Calculated properties

PET-OMat-S (machine-learned potential) gives BaAgSi6 (space group P4/mmm, tetragonal) (same cell size and shape as BaAgGa6) a bulk modulus B0 of 29 GPa.
HSE06 gives Hf2Si (space group I4/mcm) a bulk modulus B0 of 148 GPa.
EAM (force field) gives WTa6 (space group I4/mmm, tetragonal) a bulk modulus B0 of 204 GPa.
r2SCAN gives PdSnS (space group Pca21, orthorhombic) a bulk modulus B0 of 104 GPa.
HSE06+D3 gives OsO4 (space group I-42m, tetragonal) a bulk modulus B0 of 8 GPa.
SevenNet-0 (machine-learned potential) gives CsLi2Br3 (space group P-4m2) a bulk modulus B0 of 16 GPa.
PBEsol gives V11Ni (space group Immm) a bulk modulus B0 of 201 GPa.
HSE06 gives LiYbTe2 (space group R-3m) a bulk modulus B0 of 38 GPa.
MACE-MPA-0 (machine-learned potential) predicts that TaCu (space group P4/nmm, tetragonal) has a bulk modulus B0 of 167 GPa.
PBEsol predicts that LiNbFeSn (space group F-43m) has a bulk modulus B0 of 157 GPa.
PET-OMat-S (machine-learned potential) gives double perovskite Ba2MnMoO6 (space group Fm-3m, cubic) a bulk modulus B0 of 117 GPa.
SevenNet-0 (machine-learned potential) gives HfMn2Al5 (space group I4/mmm, tetragonal) a bulk modulus B0 of 99 GPa.
PET-MAD-S 1.6 (machine-learned potential) predicts that Nb4Pt5Pd (space group P4/mmm, tetragonal) has a bulk modulus B0 of 204 GPa.
PET-OMat-S (machine-learned potential) gives LaW2SiGeC (space group P4mm, tetragonal) (same cell size and shape as LaCr2SiGeC) a bulk modulus B0 of 261 GPa.
optB86b-vdW gives Sc2RuPd (space group Fm-3m, cubic) a bulk modulus B0 of 140 GPa.
PET-MAD-S 1.6 (machine-learned potential) predicts that Pd4Ag2ZnGa (space group P4/mmm) (on the lattice of Pd4Ag2ZnHg) has a bulk modulus B0 of 89 GPa.